crystal	space group	system	method	remark	result
Nb₂MoO₈	P1, #1	+2.4% biaxial strain in the (001) plane, other dimensions held	MN12-SX	-	calculated direct gap Eg,dir 4.213 eV
Ti₃Se	R3̄c, #167	-	WC	-	electronic DOS in a window of about ±0.2 eV centered on the Fermi energy 1.317 states/eV per atom
Mg₂ZnSSe₂	Imm2, #44	-	r²SCAN	without LO-TO splitting	highest-frequency Γ mode without LO–TO splitting 342 cm⁻¹
SrNiSn2Ge	I4mm	-	HSE06	-	calculated VBM–CBM gap 0.00 eV